DFT results

[r2SCAN+U] Ti2VO3(PO4) (P1): V_zz(V) = -3.87 ×10²¹ V/m², asymmetry parameter of the electric field gradient at V = 0.69, magnitude of the V quadrupole coupling constant = 4.87 MHz, maximum vanadium nuclear quadrupole resonance (NQR) frequency = 0.991 MHz, V_zz(P) = 2.03 ×10²¹ V/m², asymmetry parameter of the electric field gradient at P = 0.87
[r2SCAN] orthorhombic MoCoIr₂ (Amm2, no. 38): V_zz(Co) = -2.19 ×10²¹ V/m², asymmetry parameter of the electric field gradient at Co = 0.46, magnitude of the Co quadrupole coupling constant = 22.3 MHz, maximum cobalt nuclear quadrupole resonance (NQR) frequency = 4.67 MHz
[r2SCAN] hexagonal SrLaSn (P6₃/mmc, no. 194): V_zz(Sr) = 2.33 ×10²¹ V/m², asymmetry parameter of the electric field gradient at Sr = 0.00, magnitude of the Sr quadrupole coupling constant = 17.2 MHz, maximum strontium nuclear quadrupole resonance (NQR) frequency = 2.86 MHz, V_zz(La) = -3.78 ×10²¹ V/m², asymmetry parameter of the electric field gradient at La = 0.00
[r2SCAN] rhombohedral Na₈CeSi₆O₁₈ (R3̄m, no. 166): V_zz(Ce) = -13.8 ×10²¹ V/m², asymmetry parameter of the electric field gradient at Ce = 0.00, V_zz(Si) = -4.48 ×10²¹ V/m², asymmetry parameter of the electric field gradient at Si = 0.50
[r2SCAN] Rb3Er(PO4)2 (P-3m1): V_zz(P) = -2.45 ×10²¹ V/m², asymmetry parameter of the electric field gradient at P = 0.00
[r2SCAN] double perovskite LiLa₂IrO₆: V_zz(Li) = 0.06 ×10²¹ V/m², asymmetry parameter of the electric field gradient at Li = 0.53, magnitude of the Li quadrupole coupling constant = 0.058 MHz, maximum lithium nuclear quadrupole resonance (NQR) frequency = 0.030 MHz, V_zz(La) = -9.96 ×10²¹ V/m², asymmetry parameter of the electric field gradient at La = 0.44
[r2SCAN+rVV10] La5SnSb4 (I4/m): V_zz(Sn) = 4.81 ×10²¹ V/m², asymmetry parameter of the electric field gradient at Sn = 0.00, V_zz(Sb) = 0.75 ×10²¹ V/m², asymmetry parameter of the electric field gradient at Sb = 0.02, magnitude of the Sb quadrupole coupling constant = 9.85 MHz, maximum antimony nuclear quadrupole resonance (NQR) frequency = 2.95 MHz
[r2SCAN+U] trigonal TlCaCeBr₆ (P3̄1c, no. 163): V_zz(Tl) = 0.188 ×10²¹ V/m², asymmetry parameter of the electric field gradient at Tl = 0.00, V_zz(Ca) = 0.098 ×10²¹ V/m², asymmetry parameter of the electric field gradient at Ca = 0.00, magnitude of the Ca quadrupole coupling constant = 0.096 MHz, maximum calcium nuclear quadrupole resonance (NQR) frequency = 0.021 MHz
[r2SCAN+U] AcCrO3 (Pm-3m): V_zz(Cr) = 0.00 ×10²¹ V/m², V_zz(Ac) = 0.00 ×10²¹ V/m², V_zz(O) = 4.75 ×10²¹ V/m², asymmetry parameter of the electric field gradient at O = 0.00, magnitude of the O quadrupole coupling constant = 2.94 MHz, maximum oxygen nuclear quadrupole resonance (NQR) frequency = 0.881 MHz
[r2SCAN] ZrTiCr4 (F-43m): V_zz(Zr) = 2.67 ×10²¹ V/m², asymmetry parameter of the electric field gradient at Zr = 0.10, magnitude of the Zr quadrupole coupling constant = 11.4 MHz, maximum zirconium nuclear quadrupole resonance (NQR) frequency = 3.40 MHz, V_zz(Ti) = -1.32 ×10²¹ V/m², asymmetry parameter of the electric field gradient at Ti = 0.23
[r2SCAN+rVV10] trigonal CsCaSbI₆ (P312, no. 149): V_zz(I) = 35.9 ×10²¹ V/m², asymmetry parameter of the electric field gradient at I = 0.38, magnitude of the I quadrupole coupling constant = 597 MHz, maximum iodine nuclear quadrupole resonance (NQR) frequency = 174 MHz
[r2SCAN+rVV10] trigonal Bi₃PoCl₇ (P3m1, no. 156): V_zz(Bi) = -60.4 ×10²¹ V/m², asymmetry parameter of the electric field gradient at Bi = 0.01, magnitude of the Bi quadrupole coupling constant = 616 MHz, maximum bismuth nuclear quadrupole resonance (NQR) frequency = 103 MHz, V_zz(Po) = 32.8 ×10²¹ V/m², asymmetry parameter of the electric field gradient at Po = 0.00
[r2SCAN] rhombohedral Ni₂CuSi₄ (R3̄m, no. 166): V_zz(Ni) = 0.83 ×10²¹ V/m², asymmetry parameter of the electric field gradient at Ni = 0.00, magnitude of the Ni quadrupole coupling constant = 3.24 MHz, maximum nickel nuclear quadrupole resonance (NQR) frequency = 1.62 MHz, V_zz(Cu) = -6.29 ×10²¹ V/m², asymmetry parameter of the electric field gradient at Cu = 0.00
[r2SCAN] Sr2MnRh3Ge4 (P-4m2): V_zz(Sr) = 1.77 ×10²¹ V/m², asymmetry parameter of the electric field gradient at Sr = 0.26, magnitude of the Sr quadrupole coupling constant = 13.1 MHz, maximum strontium nuclear quadrupole resonance (NQR) frequency = 2.17 MHz, V_zz(Mn) = 3.39 ×10²¹ V/m², asymmetry parameter of the electric field gradient at Mn = 0.00
[r2SCAN] LaIrSn (Pnma): V_zz(La) = 8.38 ×10²¹ V/m², asymmetry parameter of the electric field gradient at La = 0.25, magnitude of the La quadrupole coupling constant = 41.7 MHz, maximum lanthanum nuclear quadrupole resonance (NQR) frequency = 8.89 MHz, V_zz(Sn) = -8.54 ×10²¹ V/m², asymmetry parameter of the electric field gradient at Sn = 0.80
[r2SCAN] rhombohedral YTi₃Fe₈ (R3m, no. 160): V_zz(Y) = -0.24 ×10²¹ V/m², asymmetry parameter of the electric field gradient at Y = 0.00
[r2SCAN] orthorhombic Ti₅C₄O (Immm, no. 71): V_zz(O) = 0.33 ×10²¹ V/m², asymmetry parameter of the electric field gradient at O = 0.50, magnitude of the O quadrupole coupling constant = 0.207 MHz, maximum oxygen nuclear quadrupole resonance (NQR) frequency = 0.059 MHz
[r2SCAN] MnFeCuGe2 (Pmma): V_zz(Cu) = 2.83 ×10²¹ V/m², asymmetry parameter of the electric field gradient at Cu = 0.03, magnitude of the Cu quadrupole coupling constant = 15.1 MHz, maximum copper nuclear quadrupole resonance (NQR) frequency = 7.54 MHz
[r2SCAN] Sc8RhGa2 (C2/m): V_zz(Rh) = 7.95 ×10²¹ V/m², asymmetry parameter of the electric field gradient at Rh = 0.71, V_zz(Ga) = -2.98 ×10²¹ V/m², asymmetry parameter of the electric field gradient at Ga = 0.85, magnitude of the Ga quadrupole coupling constant = 12.3 MHz, maximum gallium nuclear quadrupole resonance (NQR) frequency = 6.85 MHz
[r2SCAN] orthorhombic Ti₄NbRu₃ (Pmmm, no. 47): V_zz(Nb) = -3.22 ×10²¹ V/m², asymmetry parameter of the electric field gradient at Nb = 0.10, magnitude of the Nb quadrupole coupling constant = 24.9 MHz, maximum niobium nuclear quadrupole resonance (NQR) frequency = 4.14 MHz
[r2SCAN] monoclinic PtAg₂Zn₆ (C2/c, no. 15): V_zz(Ag) = -3.24 ×10²¹ V/m², asymmetry parameter of the electric field gradient at Ag = 0.35
[r2SCAN] hexagonal FeAlAm₃S₇ (P6₃, no. 173): V_zz(Fe) = -2.27 ×10²¹ V/m², asymmetry parameter of the electric field gradient at Fe = 0.00, V_zz(Al) = -0.21 ×10²¹ V/m², asymmetry parameter of the electric field gradient at Al = 0.00, magnitude of the Al quadrupole coupling constant = 0.738 MHz, maximum aluminum nuclear quadrupole resonance (NQR) frequency = 0.222 MHz
[r2SCAN+U] orthorhombic UVO₅ (Pbcm, no. 57): V_zz(V) = -0.64 ×10²¹ V/m², asymmetry parameter of the electric field gradient at V = 0.60, magnitude of the V quadrupole coupling constant = 0.811 MHz, maximum vanadium nuclear quadrupole resonance (NQR) frequency = 0.167 MHz
[r2SCAN+rVV10] orthorhombic C₈H₉IO₂ (Cmc2₁, no. 36): V_zz(O) = 17.1 ×10²¹ V/m², asymmetry parameter of the electric field gradient at O = 0.67, magnitude of the O quadrupole coupling constant = 10.6 MHz, maximum oxygen nuclear quadrupole resonance (NQR) frequency = 2.95 MHz, V_zz(I) = 116 ×10²¹ V/m², asymmetry parameter of the electric field gradient at I = 0.13